[PBEsol] ordered In0.5Ga0.5S0.5Te0.5 (space group Pmn21), ε_[100] = -3%, uniaxial: longest distance from Te to its first shell of neighbours = 2.671 Å, mean transverse strain = 1.253 %
[r2SCAN+rVV10] Mo3WTe8 (space group Imm2), -1% biaxial strain in the (010) plane: longest distance from Te to its first shell of neighbours = 2.720 Å, strain normal to the (010) plane = 0.528 %
[PBEsol] MnCoTe2 (space group Pmma), (001) in-plane biaxial strain of -3%: longest distance from Te to its first shell of neighbours = 2.678 Å, strain normal to the (001) plane = 1.728 %
[PBEsol] RuSTe (space group Cm), (001) in-plane biaxial strain of -1%: longest distance from Te to its first shell of neighbours = 2.858 Å, strain normal to the (001) plane = 1.034 %
[PBE] ordered Cd2MnSe1.5Te1.5 (space group Pm), (001) in-plane biaxial strain of -1.2%: longest distance from Te to its first shell of neighbours = 2.833 Å, strain normal to the (001) plane = 1.036 %
[LDA] Pb3Se2Te (space group C2/m), (001) in-plane biaxial strain of +2%: longest distance from Te to its first shell of neighbours = 3.188 Å, strain normal to the (001) plane = -1.858 %
[PBE+D3(BJ)] WSeTe (space group Pm), (001) in-plane biaxial strain of +1%: longest distance from Te to its first shell of neighbours = 2.824 Å, strain normal to the (001) plane = -1.415 %
[PBEsol] ScCuOTe (space group Pmm2), +3% biaxial strain in the (001) plane: longest distance from Te to its first shell of neighbours = 2.566 Å, strain normal to the (001) plane = -2.799 %
[PBE] ordered SnS0.25Se0.375Te0.375 (space group Pmm2), (010) in-plane biaxial strain of -1%: longest distance from Te to its first shell of neighbours = 3.286 Å, strain normal to the (010) plane = 0.636 %
[rev-vdW-DF2] tin(II) telluride (space group Cmcm): longest distance from Te to its first shell of neighbours = 3.209 Å
[LDA] ordered Sb2Te1.5Se1.5 (space group Cm), (001) in-plane biaxial strain of -1.5%: longest distance from Te to its first shell of neighbours = 3.350 Å, strain normal to the (001) plane = 1.476 %
[PBEsol] ordered ZnSe0.5Te0.5 (space group P2), (100) in-plane biaxial strain of -1.2%: longest distance from Te to its first shell of neighbours = 2.663 Å, strain normal to the (100) plane = 1.040 %